Simulation summary

We ran r2SCAN+rVV10 on NaCl-type BaPo and found that its average on-site force constant of Ba is 54 N/m and its average on-site force constant of Po is 51 N/m.
We ran r²SCAN on Au3In [Pmmn] and found that its F_vib including zero-point energy at 50 K is 11 meV/atom, its F_vib including zero-point energy at 100 K is 0.0 meV/atom, its F_vib including zero-point energy at 200 K is -38 meV/atom, its F_vib including zero-point energy at 298 K is -88 meV/atom, its F_vib including zero-point energy at 600 K is -286 meV/atom and its F_vib including zero-point energy at 1000 K is -608 meV/atom.
When Hf2ZrN [Cmmm] is calculated with r²SCAN, the F_vib including zero-point energy at 50 K is 43 meV/atom, the F_vib including zero-point energy at 100 K is 40 meV/atom, the F_vib including zero-point energy at 200 K is 24 meV/atom, the F_vib including zero-point energy at 298 K is -1 meV/atom, the F_vib including zero-point energy at 600 K is -120 meV/atom and the F_vib including zero-point energy at 1000 K is -335 meV/atom.
When Cs2As3 [Fmmm] is calculated with r2SCAN+rVV10 (remark: has imaginary modes; without LO-TO splitting), the highest optical phonon frequency at Γ is 291 1/cm.
We ran r²SCAN on chalcopyrite BeSnAs2 and found that its high-frequency dielectric constant is 11.5, its ionic contribution to the dielectric constant is 1.82, its real part of the refractive index is 3.39, its optical birefringence is 0.114, its sub-bandgap reflectance is 0.296 and its electronic polarizability volume is 16.5 Å³ per formula unit.
We ran r2SCAN+rVV10 on Ba3Mg2As4 [C2/m] (at 300 kelvin) and found that its κ_L ∥ a (within one 100 nm grain) is 1.4 W/(m·K), its κ_L ∥ b (within one 100 nm grain) is 2.4 W/(m·K) and its phonon thermal conductivity in the c direction inside one 100 nm grain is 1.2 W/(m·K).
We ran r²SCAN on KAl(CO3)2 [R-3] (at 300 kelvin) and found that its lattice thermal conductivity (k_L) is 5.4 W/(m·K), its k_L (no isotope scattering) is 5.4 W/(m·K), its lattice thermal conductivity including grain-boundary scattering (100 nm grains) is 4.2 W/(m·K), its lattice thermal diffusivity is 2.5 mm²/s, its isochoric heat capacity Cv is 2.18 MJ/(m³ K) and its heat-capacity-weighted anharmonic phonon linewidth as a percentage of frequency is 1.9.
When RbLi(BH4)2 [Cmc21] is calculated with r²SCAN (remark: signs depend on the cell's orientation), the nonlinear optical coefficient d31 is 0.19 pm/V, the nonlinear optical coefficient d32 is 0.13 pm/V and the nonlinear optical coefficient d33 is -0.01 pm/V.
When Mg2HgZnSe4 [I-42m] is calculated with r2SCAN+rVV10, the root mean square atomic displacement (Se, ∥ c, 298 K) is 0.116 Å and the root mean square atomic displacement (Se, ⊥ c, 298 K) is 0.117 Å.
We ran r2SCAN+U on mullite-type GdMn2O5 (at 600 kelvin) and found that its κ_L ∥ a (within one 100 nm grain) is 2.8 W/(m·K), its κ_L ∥ b (within one 100 nm grain) is 3.9 W/(m·K) and its phonon thermal conductivity in the c direction inside one 100 nm grain is 4.6 W/(m·K).
When Sr2Mn3O8 [C2/m] is calculated with r2SCAN+U and HSE06, the high-frequency dielectric constant is 4.83, the ionic contribution to the dielectric constant is 8.36, the real part of the refractive index is 2.20, the optical birefringence is 0.450, the sub-bandgap reflectance is 0.140 and the electronic polarizability volume is 21.8 Å³ per formula unit.
When conduction electrons in AsS2 [P21] is calculated with r2SCAN with spin–orbit coupling, the Seebeck coefficient (1e+18 cm⁻³ doping, 900 K) is -652 μV/K, the Seebeck coefficient (1e+19 cm⁻³ doping, 900 K) is -454 μV/K, the Seebeck coefficient (1e+20 cm⁻³ doping, 900 K) is -262 μV/K and the Seebeck coefficient (1e+21 cm⁻³ doping, 900 K) is -97 μV/K.